When BH3 adsorbed on Rh(211) precovered with 10.3 B per nm² (1.07 nm² cell) is calculated with rev-vdW-DF2, the nearest surface Rh distance from adsorbate B is 2.12 angstrom, the nearest surface Rh distance from adsorbate H is 1.80 angstrom and the maximum B–H bond distance in the adsorbate is 1.32 angstrom.